Simulation summary

Formula, Space group, Theory, Lattice parameter a [angstrom], Length of lattice vector b [angstrom], Cell parameter along the c axis [angstrom], ρ_calc [g/cm^3], Mean NN distance [angstrom], Mean separation ⟨d⟩ between arsenic and its 4 closest neighbors [angstrom]
In4AlP3As2, Cm, DFT-LDA, 7.132, 4.133, 17.01, 4.875, 2.503, 2.555